| Crystal | Functional | Closest B(ads)–Ru(surf) contact [angstrom] | Closest C(ads)–Ru(surf) contact [angstrom] | d_B–C of the adsorbed species [angstrom] |
|---|---|---|---|---|
| BC on the (0001) surface of ruthenium | rev-vdW-DF2 | 2.06 | 1.97 | 1.52 |